formula, case, theory, remark, quadrupole coupling C_Q of ²H [MHz], field-gradient asymmetry η
underdense amorphous InGaZnO₄ of density 5.24 g/cm³, "H atom (of a hydroxyl; nearest O at 0.975 and 2.17 Å; its O has Zn at 2.11 Å (which has 4 O), In at 2.28 Å (6 O), In at 2.37 Å (6 O)) at interstitial H (charge +1; as a hydroxyl; nearest metals Zn at 2.5 Å, Zn at 2.5 Å, In at 2.8 Å, In at 2.8 Å and Ga at 2.9 Å)", LAK on r2SCAN geometries, "such values missed their lab check, which had only other elements; a learned potential made the glass; includes a lasting rearrangement of the glass", 0.271, 0.02